- Ni (Fm-3m), interstitial I, ferromagnetic, another low site, I takes a site of Ni and pushes that atom out, I next to 12 Ni, host Ni displaced off the lattice sites, 0.36 Å from the nearest ideal Ni site: RPBE shortest I-Ni interatomic distance 2.32 Å